First-principles data

DFT-PBEsol gives W3Nb [Pm-3n, No. 223] an e-ph coupling constant of 0.696 and an average distance an electron travels between collisions at room temperature of 3.828 nm.
DFT-r2SCAN gives ScNiCuZn [F-43m] an e-ph coupling constant of 0.599 and an average distance an electron travels between collisions at room temperature of 4.092 nm.
DFT-r2SCAN predicts that RuRh7 [Fm-3m, No. 225] has an e-ph coupling constant of 0.449 and an average distance an electron travels between collisions at room temperature of 6.081 nm.
DFT-r2SCAN predicts that Ti2VMoC4 [P2/m, No. 10] has an e-ph coupling constant of 0.688 and an average distance an electron travels between collisions at room temperature of 3.283 nm.
DFT-r2SCAN predicts that ZnPSe [Pmn21, No. 31] has an e-ph coupling constant of 0.833 and an average distance an electron travels between collisions at room temperature of 3.894 nm.
DFT-PBEsol gives B32 LiAl ((110)-plane biaxial strain: +2.25%, cell clamped out of plane) an e-ph coupling constant of 0.304 and an average distance an electron travels between collisions at room temperature of 11.23 nm.
DFT-PBEsol gives Pt3In [Cmmm, No. 65] an e-ph coupling constant of 0.236 and an average distance an electron travels between collisions at room temperature of 10.61 nm.
DFT-r2SCAN gives Cu2In [Fd-3m] (remark: doubtful: two programs disagree under PBEsol) an e-ph coupling constant of 0.261.
DFT-r2SCAN predicts that ZrNbMo2N4 [Pmm2] has an e-ph coupling constant of 0.307 and an average distance an electron travels between collisions at room temperature of 6.792 nm.
DFT-r2SCAN predicts that HfTaNbAu [F-43m, No. 216] has an e-ph coupling constant of 0.507 and an average distance an electron travels between collisions at room temperature of 3.427 nm.
DFT-PBEsol predicts that Hf2RuPd [Fm-3m, No. 225] (remark: doubtful: two programs disagree under PBEsol) has an e-ph coupling constant of 0.651.
DFT-r2SCAN gives NiAs-type TiAs [P63/mmc] (+4.5% shear strain between [11-20] and [1-100]) an e-ph coupling constant of 0.344 and an average distance an electron travels between collisions at room temperature of 4.039 nm.